{"compound": "La2Ir2Al", "space_group": "Cmce", "method": "r2SCAN meta-GGA", "average interband ε₂ between 800 and 2500 nm": 30}
{"compound": "orthorhombic Ba1 Mg4 Si2", "space_group": "Cmmm", "method": "r2SCAN meta-GGA", "average interband ε₂ between 800 and 2500 nm": 18}
{"compound": "tetragonal Al2 Ni5 Sc1", "space_group": "I4/mmm", "method": "r2SCAN meta-GGA", "average interband ε₂ between 800 and 2500 nm": 35}
{"compound": "TmAu4", "space_group": "I4/m", "method": "r2SCAN meta-GGA", "average interband ε₂ between 800 and 2500 nm": 23}
{"compound": "tetragonal Bi1 Ca1 La1", "space_group": "I4/mmm", "method": "r2SCAN+rVV10", "average interband ε₂ between 800 and 2500 nm": 9.6}
{"compound": "cubic Ag6 Al1 Sr12", "space_group": "Im-3", "method": "r2SCAN meta-GGA", "average interband ε₂ between 800 and 2500 nm": 35}
{"compound": "Zr6TaZn5", "space_group": "Immm", "method": "r2SCAN meta-GGA", "average interband ε₂ between 800 and 2500 nm": 30}
{"compound": "LaAg2Al5", "space_group": "Immm", "method": "r2SCAN meta-GGA", "average interband ε₂ between 800 and 2500 nm": 38}